Calculated properties

1. In-Zn-O in the amorphous phase (In:Zn at. ratio 1:2), Zn atom (neighbours O at 1.88, 2.00 and 2.01 Å; H at 1.65 Å; nearest metal Zn at 2.70 Å; 1.65 Å from the defect) at interstitial H (charge -1; as H on metal; nearest metals Zn at 1.6 Å, In at 1.9 Å, Zn at 2.7 Å, Zn at 2.8 Å and Zn at 2.8 Å): HSE06 ΔSCF on r2SCAN geometries (remark: not checked against measurements; a learned potential made the glass; the structure isn't a minimum in HSE06; usually not the lowest form at this charge; without the cell's charged background, about 0.2 eV higher per unit of positive charge) core-level Zn 2p binding-energy shift (relative to its element's mean in the defect-free film) 0.26 eV
2. Si2ON2 (space group Cmc21), interstitial Ni, with the pure elements as reservoirs: r2SCAN with HSE06 band edges (remark: a lower state may be missing; not checked against measurements) formation energy with Fermi level in mid gap 3.19 eV, most stable charge with Fermi level in mid gap 1 e
3. gas-phase ligand exchange between SiHCl$_{3}$ and AlI$_{3}$ to form SiHCl$_{2}$I and AlClI$_{2}$: transition-state theory with Eckart tunneling on PBE0-D3(BJ)//ωB97X-D3(BJ) (remark: not checked against measurements) log10 of the rate constant in cm³ molecule⁻¹ s⁻¹ (100 °C, high-pressure limit) -21.7, log10 of the rate constant in cm³ molecule⁻¹ s⁻¹ (200 °C, high-pressure limit) -20.4, log10 of the rate constant in cm³ molecule⁻¹ s⁻¹ (300 °C, high-pressure limit) -19.5, log10 of the rate constant in cm³ molecule⁻¹ s⁻¹ (400 °C, high-pressure limit) -18.8
4. amorphous Al2O3 with 7.2 OH per nm², reaction O-H* + MoCp2H2 → O-MoH2(C5H5)* + CpH (MoCp2H2 = bis(cyclopentadienyl)dihydridomolybdenum), 1.11 nm² cell, gas at 10 Pa: transition-state theory on rev-vdW-DF2//r2SCAN+rVV10 (remark: this method missed its lab check on sticking probabilities; one patch of a glass that a learned potential made; the slab has a lower form) log10 of the net rate per site in s⁻¹, ignoring competing reactions (150 °C) -8.0, log10 of the net rate per site in s⁻¹, ignoring competing reactions (250 °C) -6.6, log10 of the net rate per site in s⁻¹, ignoring competing reactions (350 °C) -5.7, log10 of the net rate per site in s⁻¹, ignoring competing reactions (450 °C) -5.0
5. gaseous PbH4, name: lead tetrahydride: PBE0-D3(BJ)//ωB97X-D3(BJ) (remark: not checked against measurements; the ion is at best metastable) adiabatic electron affinity 0.00 eV, anion vertical detachment energy 1.37 eV
6. OH-terminated a-WO$_{3}$ (4.1 OH/nm²) as a model for tungsten native oxide, reaction O-H* + MoCl5 → O-MoCl4* + HCl, 1.46 nm² cell: r2SCAN+rVV10 (remark: one patch of a glass that a learned potential made) length of the new Mo-O bond in the product 1.98 Å
7. gallium nitride, gallium vacancy defect, net spin 2 μB at charge -1 and 1 μB at charge -2: r2SCAN + one-dimensional multiphonon theory with HSE06 coupling (remark: from an extrapolated curve; other routes probably dominate; such values missed their lab check badly, and real capture can be far faster) direct multiphonon capture cross-section at 300 K (hole capture at charge -2) 7.3e-20 cm²
8. SiHF$_{2}$_ad → SiF$_{2}$_ad + H_ad on TiSi$_{2}$(021) (C49 phase, Si termination, axes b > c > a): harmonic transition-state theory on RPBE//rev-vdW-DF2 (remark: the barrier may be too low, as DFT didn't follow the whole path) log10 of the forward rate constant in s⁻¹ (200 °C) 7.8, log10 of the forward rate constant in s⁻¹ (300 °C) 8.7, log10 of the forward rate constant in s⁻¹ (400 °C) 9.4, log10 of the backward rate constant in s⁻¹ (300 °C, per site at unit coverages) 5.7
9. gas-phase reaction SbH → Sb + H: CCSD(T)//PBE0-D3(BJ) bond dissociation enthalpy at 298 K 238.8 kJ/mol
10. H_i defect in amorphous Ga-Zn oxide, cation ratio Ga:Zn = 1:5, 150-atom sample no. 7: HISS (remark: a learned potential made the glass; not checked against measurements) transition level below conduction band (+1/-1, between each charge's most stable site, counting only the hydride at -1) -0.26 eV, transition level below conduction band (+1/-1, between each charge's most stable site) -0.22 eV
11. zincblende Ge$_{0.5}$Si$_{0.5}$ (space group F$\bar{4}$3m, No. 216), interstitial gold, with the pure elements as reservoirs: rev-vdW-DF2 with HSE06 band edges (remark: a lower state may be missing; not checked against measurements) formation energy with Fermi level in mid gap 2.85 eV, most stable charge with Fermi level in mid gap 1 e
12. HfO$_{2}$ in the antipolar Pbca structure with a cation-site Ti doping level of 9.38%, stress-free, one quasi-random Hf29Ti3O64 cell: r2SCAN+rVV10 volume per cation site 32.40 Å³
13. bilayer-stepped 4H-SiC(0001), otherwise H-saturated, reaction BH3(g) → BH2* + H* (dissociative adsorption; BH2 goes to the C atom and H to the Si atom) at an atom of a step's edge and a top atom bonded to it (bare C and bare Si), 2.62 nm² cell: r2SCAN+rVV10 length of the new B-C bond in the product 1.55 Å, length of the new H-Si bond in the product 1.49 Å
14. third transition state in the aqueous cleavage of the Si-Sb bond of SiH2(OH)-SbH2 (a cluster model of antimony-doped silicon) by HF2⁻, 3 further explicit waters, etchant at 1 mol/L, associative path; at this point: H transfer: ωB97M-V/SMD//B3LYP-D4 intrinsic atomic orbital charge on the central Si 1.44 e, intrinsic atomic orbital charge on the leaving Sb -0.24 e
15. reaction Ru(tmm)(CO)3(g) + 11 O3(g) → Ru(s) + 7 CO2(g) + 3 H2(g) + 11 O2(g), tmm: trimethylenemethane: ωB97M(2) with measured sublimation enthalpies (remark: the same calculation in ωB97M-V missed its lab check) reaction enthalpy at 298 K -44.11 eV
16. Ru(0001) (bare) vs. β-Si$_{3}$N$_{4}$(0001) (OH: 6.0 nm⁻², NH: 6.0 nm⁻²), initial uptake of bis(ethylcyclopentadienyl)ruthenium after the inhibitor aniline (100 Pa; a full layer wherever it stays), precursor at 10 Pa: transition-state theory on rev-vdW-DF2//r2SCAN+rVV10 (no better than guessing on published processes) (remark: this method missed its lab check on sticking probabilities; first steps on ideal surfaces, not a film's selectivity; the slab has a lower form; this approach missed its lab check on selectivity; uptake on Ru(0001) may be too high) log10 of the uptake rate on Ru(0001) over that on hydroxylated Si3N4 (150 °C) 22.0, log10 of the uptake rate on Ru(0001) over that on hydroxylated Si3N4 (250 °C) 17.6, log10 of the uptake rate on Ru(0001) over that on hydroxylated Si3N4 (350 °C) 14.4
17. β-Si$_{3}$N$_{4}$(0001) with 6.0 OH/nm² and 6.0 NH/nm², reaction O-H* + Ru(cymene)(chd) → O-Ru(chd)(cymene·H)* (Ru(cymene)(chd) = (1,3-cyclohexadiene)(p-cymene)ruthenium), 1.50 nm² cell: ωB97M-V//r2SCAN+rVV10 (remark: r2SCAN+rVV10 missed its lab check on barriers; a lower path may exist; the saddle may be that of another motion; the slab has a lower form) activation barrier (from the adsorbed state) 1.99 eV, transition-state energy (relative to the separated reactants) 0.97 eV
18. Mo-doped β-Ga$_{2}$O$_{3}$ (C2/m, 4.17% of Ga sites substituted, 1.6×10²¹ cm⁻³), periodic array of neutral dopants, site beside 6 O, at the undoped r2SCAN lattice, no spin-orbit coupling: HSE06 on r2SCAN geometries (remark: not checked against measurements; one dopant per cell can't show mixed charge states) number of free carriers per dopant in the host's bands 0.00
19. a-InGaZnO$_{4}$ at a low density of 5.53 g/cm³, O atom (bonded to 1 Ga and 2 Zn; to 1 Ga and 3 Zn without the defect; 1.77 Å from the defect) at interstitial H (charge -1; as a hydroxyl; nearest metals Zn at 2.3 Å, Zn at 2.4 Å, Ga at 3.0 Å, In at 3.0 Å and Zn at 3.0 Å): r²SCAN (remark: such values missed their lab check; a learned potential made the glass; metals trap two of the electrons, and in HSE06 such forms are almost never as stable as charge +1; includes a lasting rearrangement of the glass; the sign means little, as η is near 1) quadrupole coupling C_Q of ¹⁷O -3.95 MHz, field-gradient asymmetry η 0.95
20. gas-phase reaction BiCl2(NCO) → BiCl2 + NCO: ωB97M(2)//PBE0-D3(BJ) (remark: not checked against measurements) bond dissociation enthalpy at 298 K 291.7 kJ/mol
21. methylated a-SiO$_{2}$ slab modeling SiOCH, bearing 2.8 Si-CH$_{3}$ groups and 1.4 OH groups per nm², MoO2Cl2 adsorbed on a full inhibitor layer of acetic acid (bound by AcOH + OH* → C2H3O2* + H2O; 0.7 per nm²), 1.45 nm² cell, gas at 10 Pa: transition-state theory on r2SCAN+rVV10 (remark: not checked against measurements; one patch of a glass that a learned potential made; the slab may have a lower form; with estimated vibrations) log10 of the equilibrium fractional coverage by the intact molecule, ignoring reactions (400 °C) -9.1
22. a shorted capacitor of polar (Pca21) ZrO2 (001) between NiO2-ended LaNiO3(001) electrodes, 8 cation planes thick, cubic perovskite LaNiO3 strained to fit the film, abrupt single-domain model, polarization counted from cubic fluorite: LDA on r2SCAN+rVV10 geometries (remark: not checked against measurements; the electrode is strained by up to 5.7%; an electrode reconstructed; carriers spilled into the film in r2SCAN+rVV10, so barriers and fields reflect a pinned band edge, not the interface) out-of-plane electric field in the film (negative if it opposes the polarization) -1.2 MV/cm
23. gaseous bis(1-dimethylamino-2-propoxo)nickel (Ni(dmap)2), Ni atom (bonded to 2 O and 2 N), isolated molecule: r2SCAN ΔSCF on r2SCAN+rVV10 geometries (remark: its lab check passed, but lacked some of these elements; its calibration, in a metal, may not carry over; functionals disagree widely; less sure for a transition metal in a compound) core-level Ni 2p3/2 binding energy (from the vacuum level, calibrated to one measured line) 859.04 eV
24. N in place of O with additional F near the interface of amorphous SiO$_{2}$ atop amorphous InGaZnO$_{4}$ in model 2, 1.5 Å into the amorphous InGaZnO4 from interface 1: TASK (remark: one site in one model; a metastable level in HSE06; the glass itself may hold the carrier; includes a wider rearrangement of the stack; the same calculation in HSE06 missed its lab check) transition level above valence band of amorphous InGaZnO4 (+2/+1) 1.90 eV, transition level above valence band of amorphous InGaZnO4 (+1/0) 0.16 eV